First-principles data

| Formula | System | Method | Result |
|---|---|---|---|
| polar Pca2₁ Hf0.5Zr0.5O2 containing Er on 6.25% of cation sites together with compensating O-site vacancies on 1.56% of O sites | (111) film, +2% biaxial strain, one Hf15Zr15Er2O63 SQS | r²SCAN+rVV10 | mean net Bader charge of Er 2.21 e; mean net Bader charge of Hf 2.73 e; mean net Bader charge of Zr 2.69 e; mean net Bader charge of O -1.36 e |
| polar orthorhombic (Pca21) HfO2 with Er on 6.25% of the cation sites and compensating vacancies on 1.56% of the O sites | (001) film at -2% biaxial strain, one quasi-random Hf30Er2O63 cell | r²SCAN+rVV10 | mean net Bader charge of Er 2.19 e; mean net Bader charge of Hf 2.72 e; mean net Bader charge of O -1.37 e |